1. Ru3NiPt2Al6 (Cmmm): r2SCAN DOS near EF (about ±0.4 eV) 0.265 states/eV per atom
2. LaYB₆C₆ (R3m): PBEsol DOS near EF (about ±0.4 eV) 0.198 states/eV per atom
3. Al2PAs (R3m), Se substituting for P, 1 in 7: r2SCAN (remark: doubtful: it includes the strain energy of another functional's geometry) substitution energy E_sub 0.80 eV
4. (0 1 0) ordered Ta₀.₂₅Nb₀.₇₅O₂ surface (Cmmm), 3.5 Å film: PBE mean nearest-neighbour (NN) spacing 1.971 angstrom, height difference between the highest and lowest nuclei in the film 2.567 angstrom, minimum atomic pair distance r_min 1.943 angstrom
5. InGaS2 (P63mc): LDA electron band mass 0.13 m_0
6. LaLuO3, (11-20) film, about 8 Å thick (on the ordered crystal's own axes), with Y for the outermost La: PBE VBM depth below vacuum 4.43 eV
7. Ni2AuInBi (P3m1), (11-20) surface, 4.4 Å film: LDA (remark: doubtful: it includes the strain energy of another functional's geometry) γ_surf 1.33 J m-2
8. MgAg₃ (I4/mmm), Cu at the Mg position, 1 in 8: PBEsol DOS near EF (about ±0.4 eV) 0.287 states/eV per atom
9. Si₄Ge₃C (P4̄3m), Al at the Si position, 12.5% Al: rSCAN DOS near EF (about ±0.4 eV) 0.185 states/eV per atom
10. ordered Zr₀.₅Ti₀.₅Se₂ (P2/m), atomically thin sheet, 2 layers: PBE+D3(BJ) energy of cleavage 0.53 J m-2
11. InGa2Bi3 (P3m1), neutral Bi vacancy (next to 4 Ga), 24-atom cell, from the pure elements: PBE defect formation energy 1.77 eV
12. (1 0 0) AgCuIn₄ surface (I422), 13.7 Å film: vdW-DF-cx DOS near EF (about ±0.2 eV) 0.446 states/eV per atom